LaY3V4O16 (C222) / DFT-r2SCAN / phonon contribution to the Helmholtz free energy (T = 50 K) 71 meV/atom / phonon contribution to the Helmholtz free energy (T = 100 K) 70 meV/atom / phonon contribution to the Helmholtz free energy (T = 200 K) 60 meV/atom / phonon contribution to the Helmholtz free energy (T = 298 K) 44 meV/atom / phonon contribution to the Helmholtz free energy (T = 600 K) -43 meV/atom / phonon contribution to the Helmholtz free energy (T = 1000 K) -212 meV/atom
Sr$_3$TeS$_2$ (P-3m1) / r2SCAN+rVV10 / phonon contribution to the Helmholtz free energy (T = 50 K) 25 meV/atom / phonon contribution to the Helmholtz free energy (T = 100 K) 20 meV/atom / phonon contribution to the Helmholtz free energy (T = 200 K) -2 meV/atom / phonon contribution to the Helmholtz free energy (T = 298 K) -36 meV/atom / phonon contribution to the Helmholtz free energy (T = 600 K) -183 meV/atom / phonon contribution to the Helmholtz free energy (T = 1000 K) -438 meV/atom
BaZn$_2$(BO$_3$)$_2$ (P-1) / DFT-r2SCAN / phonon contribution to the Helmholtz free energy (T = 50 K) 86 meV/atom / phonon contribution to the Helmholtz free energy (T = 100 K) 83 meV/atom / phonon contribution to the Helmholtz free energy (T = 200 K) 72 meV/atom / phonon contribution to the Helmholtz free energy (T = 298 K) 53 meV/atom / phonon contribution to the Helmholtz free energy (T = 600 K) -36 meV/atom / phonon contribution to the Helmholtz free energy (T = 1000 K) -205 meV/atom
arsenopyrite-type FeSbS / DFT-r2SCAN / phonon contribution to the Helmholtz free energy (T = 50 K) 46 meV/atom / phonon contribution to the Helmholtz free energy (T = 100 K) 44 meV/atom / phonon contribution to the Helmholtz free energy (T = 200 K) 33 meV/atom / phonon contribution to the Helmholtz free energy (T = 298 K) 12 meV/atom / phonon contribution to the Helmholtz free energy (T = 600 K) -92 meV/atom / phonon contribution to the Helmholtz free energy (T = 1000 K) -289 meV/atom